Calculated properties

Calculations on SrCaN$_4$ [No. 5] (at 2 gigapascals) with r2SCAN meta-GGA yield a density of states within about 0.2 eV of the Fermi energy of 0.422 states/eV per atom.

Calculations on Hf$_2$GaN [No. 166] with DFT-LDA yield a density of states within about 0.2 eV of the Fermi energy of 0.351 states/eV per atom and a mean Fermi speed of 5.154 10⁵ m/s.

With r2SCAN meta-GGA, we obtain for sodium titanium disulfide [No. 164] a density of states within about 0.2 eV of the Fermi energy of 0.644 states/eV per atom, a mean Fermi speed of 3.000 10⁵ m/s, a shear modulus (VRH average) of 43.34 GPa, a Hill-averaged Young's modulus of 107.0 GPa, a C11 of 133.2 GPa and a C12 of 38.60 GPa.

With r²SCAN+rVV10, we obtain for RuCo2NiIrAl5 [Amm2] (remark: doubtful: the cells may be in different spin or electronic states, so their differences needn't come from the stated change) a density of states within about 0.2 eV of the Fermi energy of 0.284 states/eV per atom.

With LDA (VWN), we obtain for TaRhCoPt [No. 47] (under uniaxial strain of +1% in the [001] direction) a density of states within about 0.2 eV of the Fermi energy of 0.766 states/eV per atom, a mean Fermi speed of 2.806 10⁵ m/s, a degree of spin polarisation around E$_F$ of -1.85 % and a largest local magnetic moment (spin contribution) of 0.210 μ_B.

In experiments on Fe3Al (Fm-3m), the ordered moment is 1.46 μB (for Fe, Fe II site, average). With r2SCAN meta-GGA, we obtain for Fe3Al [Fm-3m] a density of states within about 0.2 eV of the Fermi energy of 0.945 states/eV per atom, a mean Fermi speed of 3.041 10⁵ m/s, a degree of spin polarisation around E$_F$ of -64.78 % and a largest local magnetic moment (spin contribution) of 2.666 μ_B.

With HSEsol, we obtain for IrCu [No. 221] a density of states within about 0.2 eV of the Fermi energy of 0.419 states/eV per atom, a degree of spin polarisation around E$_F$ of -21.65 % and a largest local magnetic moment (spin contribution) of 0.949 μ_B.

With DFT (PBEsol), we obtain for B$_4$NP$_2$Sb [No. 6] a density of states within about 0.2 eV of the Fermi energy of 0.082 states/eV per atom.

With LDA (VWN), we obtain for Ni2AuIn2 [P3m1] a density of states within about 0.2 eV of the Fermi energy of 0.522 states/eV per atom.

Calculations on Sc$_2$Ag$_5$ [No. 139] with DFT (PBEsol) yield a density of states within about 0.2 eV of the Fermi energy of 1.012 states/eV per atom.

With DFT (PBEsol), we obtain for PdCu$_2$Al$_3$ [No. 123] (-0.8% biaxial strain parallel to (001)) a density of states within about 0.2 eV of the Fermi energy of 0.232 states/eV per atom and a mean biaxial stress (tension positive) of -0.810 GPa.

Calculations on Ti$_6$C [No. 162] with DFT-LDA yield a density of states within about 0.2 eV of the Fermi energy of 0.989 states/eV per atom.

Calculations on Mo$_3$IrN [No. 221] (with the lattice vectors of Cr$_3$IrN) with r²SCAN+SOC yield a density of states within about 0.2 eV of the Fermi energy of 0.622 states/eV per atom.

Calculations on Sn2Hg2SeTe3 [R-3m] with HSE06 hybrid DFT yield a density of states within about 0.2 eV of the Fermi energy of 0.253 states/eV per atom.

Calculations on CaAg$_6$Ge$_2$ [No. 123] (with the lattice vectors of CaAg$_6$Sn$_2$) with DFT (PBEsol) yield a density of states within about 0.2 eV of the Fermi energy of 0.282 states/eV per atom.

With optB88-vdW, we obtain for FeTeSe [P2/m] a density of states within about 0.2 eV of the Fermi energy of 0.230 states/eV per atom.

With HSE06 hybrid DFT, we obtain for MnCoZn$_2$ [No. 123] a density of states within about 0.2 eV of the Fermi energy of 0.255 states/eV per atom, a degree of spin polarisation around E$_F$ of -7.28 % and a largest local magnetic moment (spin contribution) of 4.102 μ_B.

With AM05, we obtain for Nb$_4$InGaC$_2$ [No. 187] a density of states within about 0.2 eV of the Fermi energy of 0.443 states/eV per atom.

Calculations on WRhNi$_2$ [No. 139] (-1.5% biaxial strain parallel to (100)) with WC (remark: doubtful: the average over energy may be far from the value at the Fermi level itself, and can even change the other way) yield a density of states within about 0.2 eV of the Fermi energy of 0.716 states/eV per atom.

Calculations on LaCdIn [No. 186] with PBEsol+D3(BJ) yield a density of states within about 0.2 eV of the Fermi energy of 0.178 states/eV per atom.

With DFT (PBEsol), we obtain for Mo5Ru3Ni2 [Cm] a density of states within about 0.2 eV of the Fermi energy of 0.951 states/eV per atom.

Calculations on Ti$_3$Cu$_7$ [No. 12] (with the lattice vectors of Ti$_3$Al$_7$) with DFT (PBEsol) yield a density of states within about 0.2 eV of the Fermi energy of 1.056 states/eV per atom, a degree of spin polarisation around E$_F$ of 18.90 % and a largest local magnetic moment (spin contribution) of 0.754 μ_B.

With HSE06 hybrid DFT, we obtain for NbNi$_3$ [No. 59] (under uniaxial strain of -1% in the [100] direction) a density of states within about 0.2 eV of the Fermi energy of 0.397 states/eV per atom, an energy relative to the unstrained structure of 1.238 meV/atom and a σ (uniaxial, tension positive) of -3.075 GPa.

With TM, we obtain for Zr$_5$In$_2$Ge [No. 139] (with the lattice vectors of Zr$_5$In$_2$Sn) a density of states within about 0.2 eV of the Fermi energy of 0.898 states/eV per atom.